Task: estimate the PBE0-D3(BJ) on r2SCAN+rVV10 geometries result for the reaction Si-H + H2O → Si-OH + H2 of one molecule with one Si-H bond in amorphous hydrogenated silicon carbide (a-SiC:H) containing 42 at.% hydrogen (Si40C44H60 model) (at one 1.49 Å bond picked for a low transition state, with the attacked Si bonded to H at 1.49, C at 1.85, C at 1.93 and C at 1.97 Å, and the leaving H to 1 Si) (remark: barely checked against measurements; the glass is a bond-switching model; probably about 0.2 eV too low, to judge by coupled cluster on molecules).
Answer: reaction barrier measured from the free molecule and the empty glass 1.29 eV and barrier height from the molecule's lowest-energy configuration adjacent to the bond 1.50 eV

Q: What does PBE0-D3(BJ)//ωB97X-D3(BJ) give for gaseous AlH(iPr) (name: hydrido(isopropyl)aluminium) (remark: not checked against measurements)?
A: The vertical IP is 7.17 eV, the EA_vert is 0.58 eV, the EA_adiab is 0.94 eV and the anion vertical detachment energy is 1.17 eV.

Task: estimate the optB88-vdW//rev-vdW-DF2 result for the reaction TiCpCl2* → TiCl2* + (Cp)* on Al-terminated Al3Ti(110) (remark: this method puts whole depositions too far uphill).
Answer: Δ_rE for separately adsorbed species 0.78 eV

Q: What does r2SCAN give for a Ga atom (bonded to 5 O; 3.19 Å from the defect) at interstitial H (charge +1; as a hydroxyl; nearest metals Ga at 2.5 Å, Ga at 2.6 Å, Ga at 2.6 Å, Ga at 3.2 Å and Ga at 3.3 Å) in amorphous Ga2O3 (remark: not checked against measurements; a learned potential made the glass; without the cell's charged background, about 0.2 eV higher per unit of positive charge; with the core hole its sign may differ)?
A: The initial-state ΔBE(Ga 1s) vs. the Ga mean in the defect-free film is 0.20 eV and the ΔE_B(Ga 1s, initial state) with respect to the same site in the defect-free cell is 0.08 eV.

Task: estimate the ωB97M(2)//PBE0-D3(BJ) result for the gas-phase reaction MoF4 + NH3 → MoF3(NH2) + HF (remark: not checked against measurements).
Answer: reaction enthalpy change, ΔH_rxn (298 K) 37.9 kJ/mol

Q: What does RPBE//r2SCAN+rVV10 give for the etch step HBr(g) → Br (on 1 Al) + H (on 1 N) (HBr splitting its H-Br bond, starting over Al and N) on adsorbate-free AlN(10-10) (0.93 nm² cell) (remark: not checked against measurements)?
A: The product energy relative to the separated reactants is -2.87 eV.

Task: estimate the HSE06-D3(BJ)//r2SCAN+rVV10 result for a neutral Sn atom on Si's site in bare Si(001)-(2×1) surface, biaxial strain −3.0% (2.22 nm² cell) (remark: r2SCAN+rVV10 missed its lab check).
Answer: energy of the atom in the outermost layer relative to the ninth layer -1.10 eV, ΔE_seg (L9 → L2), <0 favourable -0.27 eV, segregation energy to the 3rd atomic layer from the 9th, between the dimer rows (negative = energetically favored) -0.27 eV, E_seg(9→3), site below a dimer row, negative = favourable -0.08 eV, ΔE(9→4) between dimer rows, negative when favorable -0.25 eV and segregation energy from the ninth to the fourth atomic layer (under a dimer row), negative if favourable 0.13 eV

Q: What does transition-state theory on rev-vdW-DF2//r2SCAN+rVV10 give for the reaction O-SiH3* + H2O → O-SiH2(OH)* + H2 (co-reactant's ligand exchange; following O-H* + SiH3(NiPr2) → O-SiH3* + HNiPr2; the grafted Si is bonded to one O of the surface) on amorphous SiO2 with 4.1 OH/nm² (1.45 nm² cell) (remark: r2SCAN+rVV10 missed its lab check on barriers; one patch of a glass that a learned potential made)?
A: The log rate (base 10, s⁻¹ per free site) with the gas at 1 Torr as the initial state, at 100 °C is -6.5, the log rate (base 10, s⁻¹ per free site) with the gas at 1 Torr as the initial state, at 200 °C is -5.2, the log rate (base 10, s⁻¹ per free site) with the gas at 1 Torr as the initial state, at 300 °C is -4.4, the log rate (base 10, s⁻¹ per free site) with the gas at 1 Torr as the initial state, at 400 °C is -3.8, the log10 k_ads→TS (k in s⁻¹) at 100 °C is -3.8 and the log10 k_ads→TS (k in s⁻¹) at 200 °C is -0.9.

Q: What does RPBE give for substitutional Fe in iridium (Ir) in No. 225?
A: The μ_Fe of the defect atom (local, > 0 if aligned with the cell moment) is 2.75 μB.

Q: What does PBEsol give for substitutional Ti in alpha-cobalt (remark: the same calculation in RPBE missed its lab check)?
A: The lowest eigenvalue of the elastic dipole tensor (positive for lattice expansion) is 4.5 eV, the median of the three elastic dipole tensor eigenvalues (positive when the crystal tends to expand) is 4.5 eV and the largest principal value of the elastic dipole tensor (positive for lattice expansion) is 5.2 eV.

Q: What does PBEsol on r2SCAN+rVV10 geometries give for a free-standing (100) film of 8 cation layers cut from tetragonal (P42/nmc) HfO2 (indexed on a 3.6 × 3.6 × 5.2 Å cell, with 3 HF taken up on each face per 37 Å² cell) (remark: not checked against measurements)?
A: The energy of the parent bulk crystal relative to the bulk monoclinic (P21/c) phase is 134.8 meV per cation.

Task: estimate the r2SCAN+rVV10 result for GaN (wurtzite), Nd content 16.7% of cation sites (stress-free, one quasi-random Ga40Nd8N48 cell) (remark: not checked against measurements).
Answer: cell length a 3.303 Å and lattice constant c 5.302 Å